Simulation summary

When Be3Mn4Si3O12S (space group P-43n) is calculated with optB88-vdW, the a-axis length is 8.278 Å. As measured, it has a = 8.29 Å (helvite, approximate, natural mineral).